First-principles data

* (10-11)-oriented Ni3Tl2S2 surface [R-3m], outermost layer half a plane of NiTl, subsurface S: DFT-r2SCAN tensile surface stress averaged over directions 0.1 N/m
* (111)-oriented Ta3W surface [Cmmm], outermost layer half a plane of W, subsurface Ta: DFT-r2SCAN tensile surface stress averaged over directions 3.2 N/m
* (110)-oriented SrPtSi surface [P213], outermost layer Sr, subsurface SrPtSi: DFT-r2SCAN tensile surface stress averaged over directions 0.5 N/m
* Ba4Nb2O9 [P-3m1], (01-12) surface, ending in half a plane of O over Nb: DFT-r2SCAN tensile surface stress averaged over directions 0.0 N/m